First-principles data

Crystal & Symmetry & System & Theory & Remark & Calculated direct band gap [eV] \\
\hline
MgTiS3 & C2/c & at the lattice parameters of MgSiS3 & SCAN & - & 1.558 \\
SrTiNiAs2 & I-4m2 & at the lattice parameters of SrVNiAs2 & HISS & doubtful & 0.740 \\
Na6O2ClBr & Cmmm & - & WC & - & 2.018 \\
GeSnSeTe & P6_3mc & - & GLLB-SC & - & 1.284 \\